Calculated properties

We ran DFT (r2SCAN) on the neutral V_F defect (6-fold site) in F6KMnRb2 (space group I4/m, tetragonal) (30-atom host supercell, chemical potentials taken from the elemental phases) and found that its formation energy is 4.55 eV.